H2* dissociation into 2 H* on the Si/Ti-terminated Ti5Si3(0001) surface by RPBE//rev-vdW-DF2 (remark: its magnetic state may differ from rev-vdW-DF2's; the program warned about an electronic state; the saddle is mainly another motion than the bond's breaking) → apparent activation energy relative to the gas-phase reactant -0.05 eV
*SiCl4 → *SiCl3 + *Cl over Rh(211) by RPBE//rev-vdW-DF2 (remark: the saddle is mainly another motion than the bond's breaking; further bonds break past the saddle) → apparent activation energy relative to the gas-phase reactant 0.43 eV
reaction Ru(dmbd)(CO)3* → Ru(CO)3* + dmbd* on Ru(0001) precovered with 1.3 dmbd per nm², 1.59 nm² cell, dmbd: 2,3-dimethylbutadiene by r2SCAN+rVV10//rev-vdW-DF2 (remark: the same calculation in rev-vdW-DF2 missed its lab check on clean surfaces' barriers; a lower path may have been missed; only an estimate, as no saddle converged) → apparent activation energy relative to the gas-phase reactant -2.87 eV
Si3H8* → SiH3SiH2SiH2* + H* on the Mo/Si-terminated (110) surface of tetragonal MoSi2 by rev-vdW-DF2 (remark: this method missed its lab check; it probably has a faster way to split) → apparent activation energy relative to the gas-phase reactant -2.33 eV
elementary step SiI(CH3)3* + * → SiI(CH3)2* + CH3* on Cu(111) by RPBE//rev-vdW-DF2 (remark: only an estimate, as no saddle converged) → apparent activation energy relative to the gas-phase reactant 1.77 eV
bond-breaking step BH3* → BH2* + H* on fluorine-precovered molybdenum (110), 7.1 F nm⁻², supercell area of 1.12 nm² by r2SCAN+rVV10//rev-vdW-DF2 (remark: the same calculation in rev-vdW-DF2 missed its lab check on clean surfaces' barriers; the layer rearranges into a higher form than its reference, and a lower one may exist; any barrier to entering the layer is left out) → apparent activation energy relative to the gas-phase reactant -2.68 eV
the reaction AlH3(N(CH3)3)* → AlH2(N(CH3)3)* + H* on Al-terminated θ-CuAl2(001) precovered with 2.2 acac per nm², 1.83 nm² cell, acac: acetylacetonate by r2SCAN+rVV10//rev-vdW-DF2 (remark: the same calculation in rev-vdW-DF2 missed its lab check on clean surfaces' barriers; the layer has a lower arrangement that the search missed; the barrier may be too high, as the path starts above the reactants' lowest state; the layer rearranges into a higher form than its reference, and a lower one may exist) → apparent activation energy relative to the gas-phase reactant -0.39 eV
*SiH2F2 → *SiH2F + *F over Ir(111) by RPBE//rev-vdW-DF2 (remark: it probably has a faster way to split; only an estimate, as no saddle converged; a reactant or product has no intact minimum) → apparent activation energy relative to the gas-phase reactant 0.35 eV